{"formula": "1T-VS2", "sg": "P-3m1, trigonal", "case": "+2.4% uniaxial strain along [11-20]", "xc": "r2SCAN+D3(BJ)", "average transverse strain [%]": -0.600}
{"formula": "AlInO2", "sg": "I4mm", "case": "+2% uniaxial strain along [110]", "xc": "DFT-r2SCAN", "average transverse strain [%]": -0.314}